Computed values

optB86b-vdW run on ordered Sn0.125Ge0.875 (P-4m2) finished: E_form = 0.02 eV/atom
r²SCAN run on ordered CaBr0.5Cl3.5 (P1) finished: E_form = -1.61 eV/atom
LDA run on AlKO4Zn2 (I-42m) finished: E_form = -2.16 eV/atom
revTPSS run on In3Al3PSb5 (P3m1) (remark: doubtful: it includes the strain energy of another functional's geometry) finished: E_form = -0.06 eV/atom
BEEF-vdW run on Tl2Pb2S3 (C2/m) finished: E_form = -0.53 eV/atom
PET-OMat-S (machine-learned potential) run on S3Se2TeZn6 (R3m) finished: E_form = -0.69 eV/atom
HSE06 run on ordered Zr0.5Ti1.5N2O (Cm) finished: E_form = -2.07 eV/atom
GGA-PBEsol run on Al3Ba2Ge (P-6m2) finished: E_form = -0.33 eV/atom
rVV10 run on SSe3SnW (P3m1) finished: E_form = -0.22 eV/atom
r2SCAN+rVV10 run on ordered Hf0.5Ti0.5SnC2 (P3m1) finished: E_form = 0.19 eV/atom
SCAN+rVV10 run on ordered Mg0.5Cd0.5S0.5Se0.5 (Pmc21) finished: E_form = -1.14 eV/atom
GGA-PBEsol run on O4Rb2SbTl (Imm2) finished: E_form = -1.36 eV/atom